According to r2SCAN+rVV10, initially bare Pd(110), after adsorbing 9.3 Cl per nm² (0.86 nm² cell) (remark: a rebuilt layer, which a real surface needn't reach; its electronic state is in doubt; r2SCAN+rVV10's magnetism here may be an artefact) has a mean net atomic charge (Bader) before modification, surface Pd that gains 1 added Cl neighbors of 0.00 e, a mean atoms-in-molecules (AIM) Bader charge after the modification for surface Pd having 1 added Cl in its coordination shell of 0.12 e, an average initial length of the Pd–Pd back bonds left unbroken by the modification, for surface Pd atoms that bond to 1 added Cl of 2.739 Å and a mean Pd–Pd back-bond length after modification, intact back bonds of surface Pd bonded to 1 added Cl of 2.754 Å.